First-principles data

Task: estimate the TM result for HfPd2Sr (#123) (remark: doubtful: it includes the strain energy of another functional's geometry).
Answer: formation energy per atom -0.5 eV atom⁻¹

Task: estimate the PBEsol result for Al8Cu2Ni2Ru3W (#69).
Answer: formation energy per atom -0.4 eV atom⁻¹

Task: estimate the vdW-DF2 result for Rh2SrZn (#166) (remark: doubtful: it includes the strain energy of another functional's geometry).
Answer: formation energy per atom -0.4 eV atom⁻¹

Task: estimate the r²SCAN result for AlIn5Mn6Zr (#187).
Answer: formation energy per atom -0.1 eV atom⁻¹

Task: estimate the HSE06 result for BaCaCuN (#63).
Answer: formation energy per atom -0.4 eV atom⁻¹

Q: What does optB88-vdW give for GaNi2Ru2Y4 (#8) (remark: doubtful: it includes the strain energy of another functional's geometry)?
A: The formation energy per atom is -0.5 eV atom⁻¹.

Task: estimate the N12 result for Ga2Ge2Y5 (#8) (remark: doubtful: it includes the strain energy of another functional's geometry).
Answer: formation energy per atom -0.8 eV atom⁻¹

Q: What does SevenNet-l3i5 (machine-learned potential) give for a sheet of ordered Zr0.5Ti0.5Te2 (#12) (1-layer slab) (remark: doubtful: it includes the strain energy of another functional's geometry)?
A: The formation energy per atom is -0.8 eV atom⁻¹.

Task: estimate the LDA result for Hg2Zn3CdS2Se4 (P1) (remark: doubtful: it includes the strain energy of another functional's geometry).
Answer: formation energy per atom -0.5 eV atom⁻¹

Task: estimate the HSE06 result for vanadium dioxide (#12).
Answer: formation energy per atom -2.5 eV atom⁻¹
As measured, VO2 (P21/c) has a formation enthalpy of -172 kcal/mol (298 K).

Task: estimate the HSE06 result for KS4Sn2 (#8).
Answer: formation energy per atom -0.7 eV atom⁻¹

Task: estimate the MS-B86bl result for Cu6Li2Te8TiZr (#216) (remark: doubtful: it includes the strain energy of another functional's geometry).
Answer: formation energy per atom -0.5 eV atom⁻¹

Q: What does r²SCAN give for CN2Ti3 (#129)?
A: The formation energy per atom is -1.7 eV atom⁻¹.

Q: What does HSE06 give for C2N2S4Sc5Y3 (#8)?
A: The formation energy per atom is -1.8 eV atom⁻¹.

Q: What does GAM give for a sheet of PtS6Sn2 (#12) (1-layer slab) (remark: doubtful: it includes the strain energy of another functional's geometry)?
A: The formation energy per atom is -0.2 eV atom⁻¹.

Task: estimate the PET-OMat-S (machine-learned potential) result for AgCuK2Mg2Se4 (#2).
Answer: formation energy per atom -0.9 eV atom⁻¹